First-principles data

| crystal | space group | system | functional | remark | isotropic ⁹¹Zr hyperfine coupling a [MHz] |
|---|---|---|---|---|---|
| ordered Hf0.5Zr0.5O2 | Pc, No. 7 | aluminum-on-hafnium substitution neighboring a carbon-on-oxygen substitution (Al_Hf–C_O), polar orthorhombic phase, Hf and Zr in alternate (001) planes, charge 0, spin 1/2, on the O site with 2 Hf and 1 Zr at a mean 2.11 Å, about C1 symmetry, nucleus: Zr with 7 O at 2.03 to 2.78 Å and 1 C at 2.31 Å, 2.31 Å from the atom with the most spin | DFT-HSE06 | the isotropic part is numerically unsure by about 3 MHz; the isotropic part lacks core polarization | 13.7 |
| baddeleyite (ZrO2) | - | carbon-on-oxygen substitution neighboring a gallium-on-zirconium substitution (C_O–Ga_Zr), charge +2, spin 1/2, on the O site with 3 Zr at a mean 2.09 Å, about C1 symmetry, nucleus: Zr with 7 O at 2.05 to 2.30 Å, 3.47 Å from the atom with the most spin | DFT-HSE06 | the isotropic part is numerically unsure by about 3 MHz; the isotropic part lacks core polarization | -13.1 |